Crystal  Space group  Functional  Result
CsTi2(PO3F)2(PO4)F2  P2/c, monoclinic  r²SCAN shifted to the HSE06 gap  RI (long-wavelength limit) 1.64; high-frequency dielectric constant ε∞ 2.68; n(589 nm) 1.67; long-wavelength birefringence 0.053; Δn(589 nm) 0.063; constringence 28
AgInI4  I-4  r²SCAN shifted to the HSE06 gap+SOC  RI (long-wavelength limit) 2.14; high-frequency dielectric constant ε∞ 4.59; n(589 nm) 2.28; long-wavelength birefringence 0.006; Δn(589 nm) 0.007; direct absorption onset at α = 1 μm⁻¹ 2.58 eV